[DFT (PBEsol)] LiNbO2 (P63/mmc), (11-20) surface, 5.8 Å film: electron affinity = 2.84 eV
[PBE0@PBE] 4H-SnS2, atomically thin sheet, 3 layers: calculated smallest direct gap = 3.080 eV; vs measured: bulk SnS2 (CdI2 type (C6), P-3m1): smallest direct gap 2.88 eV (direct transition, optical absorption)
[HSE06@PBE] zinc-blende Si0.5Ge0.5(110) slab, 3.9 Å film, hydrogen-capped: ionization energy = 5.36 eV
[DFT (PBEsol)] ZrTi2 (P-6m2): volume = 18.3 Å³/atom
[DFT-LDA] InGaTe2 (I222) (remark: doubtful: it includes the strain energy of another functional's geometry): energy of mixing from InTe and GaTe in the I4/mcm structure = 8.245 meV/atom
[DFT (PBE)] cubic VNiSi (#216), neutral Ni antisite on the Si site, 24-atom cell, from the pure elements: defect formation energy = 0.83 eV
[MACE-MPA-0+D3(BJ) (machine-learned potential)] monoclinic Hf3SnSe2S6 (#12), atomically thin sheet, 1 layer: cleavage energy = 0.41 J/m2
[PET-MAD-S 1.6 (machine-learned potential)] orthorhombic CSi7 (#38), neutral Si vacancy (site 2 of 5), 32-atom cell, C-rich: defect formation energy = 2.07 eV
[SevenNet-l3i5 (machine-learned potential)] orthorhombic Cs3HF2 (#71): energy of formation = -1.81 eV/atom
[BLYP] rhombohedral Ti2PtNiGe2(11-20) slab (#160), 8.1 Å film: ionization energy = 3.51 eV
[DFT-LDA] monoclinic Cd2HgCl6 (#12): bulk modulus = 27 GPa
[PBE+D3(BJ)] tetragonal Si2CO2 (#119): volume = 10.7 Å³/atom
[rev-vdW-DF2] epsilon-MoO3, atomically thin sheet, 1 layer: electron affinity = 7.02 eV; vs measured: MoO3 (Pnma): electron affinity 6.4 eV
[r2SCAN+D3(BJ)] PbHgTe2 (R3m), sheet, 1 layer: ionization energy = 5.43 eV
[DFT (PBEsol)] orthorhombic WTi3O8 (#21): volume = 11.7 Å³/atom
[r2SCAN+D3(BJ)] wolframite InTaO4, neutral Cu interstitial, 24-atom cell, from the pure elements: defect formation energy = 4.33 eV